{"formula": "monoclinic CaK₂O₄Zn₂", "sg": "C2/m, #12", "xc": "r2SCAN", "me* [m0]": 0.40}
{"formula": "monoclinic Bi₁₂MnO₂₀", "sg": "C2, #5", "xc": "r2SCAN+U", "me* [m0]": 12.00}
{"formula": "triclinic Hf₇O₁₆Ti", "sg": "P1, #1", "xc": "r2SCAN", "me* [m0]": 21.00}
{"formula": "triclinic CrMnO₆W", "sg": "P1̄, #2", "xc": "r2SCAN+U", "me* [m0]": 4.10}
{"formula": "triclinic C₁₂H₉CdN₃O₄", "sg": "P1̄, #2", "xc": "r2SCAN+rVV10", "me* [m0]": 4.50}
{"formula": "monoclinic Br₆GaK₂Na₃", "sg": "C2/m, #12", "xc": "r2SCAN+rVV10", "me* [m0]": 1.00}
{"formula": "rhombohedral Cl₃InSn", "sg": "R3c, #161", "xc": "r2SCAN+rVV10", "me* [m0]": 0.91}
{"formula": "cubic silver orthovanadate", "sg": "P4̄3n, #218", "xc": "r2SCAN", "me* [m0]": 1.30}
{"formula": "hexagonal lead(II) oxide", "sg": "P6₃mc, #186", "xc": "r2SCAN+rVV10", "me* [m0]": 0.55}
{"formula": "monoclinic MnNa₂Ni₂O₆", "sg": "C2/m, #12", "xc": "r2SCAN+U", "me* [m0]": 4.60}
{"formula": "monoclinic Cd₂F₈KRh", "sg": "P2/m, #10", "xc": "r2SCAN", "me* [m0]": 1.70}
{"formula": "trigonal H₆IrLiNa₂", "sg": "P3̄m1, #164", "xc": "r2SCAN", "me* [m0]": 0.60}
{"formula": "monoclinic CLi₂MnO₇S", "sg": "P2₁/m, #11", "xc": "r2SCAN+U", "me* [m0]": 0.76}
{"formula": "monoclinic C₈H₈ClNO", "sg": "Cc, #9", "xc": "r2SCAN+rVV10", "me* [m0]": 5.10}
{"formula": "tetragonal AcBaBrO₂", "sg": "I4mm, #107", "xc": "r2SCAN+rVV10", "me* [m0]": 0.48}
{"formula": "orthorhombic Cl₆RbRu", "sg": "Cccm, #66", "xc": "r2SCAN+rVV10", "me* [m0]": 4.60}
{"formula": "tetragonal BaO₅PdTb₂", "sg": "P4/mbm, #127", "xc": "r2SCAN", "me* [m0]": 3.40}
{"formula": "orthorhombic KMo₂O₈Yb", "sg": "Pbcn, #60", "xc": "r2SCAN", "me* [m0]": 15.00}
{"formula": "monoclinic AgBrTe", "sg": "P2₁/m, #11", "xc": "r2SCAN+rVV10", "me* [m0]": 0.24}
{"formula": "monoclinic As₂O₈RaTi", "sg": "C2/m, #12", "xc": "r2SCAN", "me* [m0]": 1.70}
{"formula": "triclinic Np₃O₁₀U₂", "sg": "P1̄, #2", "xc": "r2SCAN+U", "me* [m0]": 5.60}
{"formula": "triclinic Br₆InTl₂V", "sg": "P1̄, #2", "xc": "r2SCAN+U+rVV10", "me* [m0]": 3.60}
{"formula": "Gd2Ag2SeS3", "sg": "Cm", "xc": "r2SCAN", "me* [m0]": 0.46}
{"formula": "orthorhombic tungsten dichloride dioxide", "sg": "Pmc2₁, #26", "xc": "r2SCAN+rVV10", "me* [m0]": 0.75}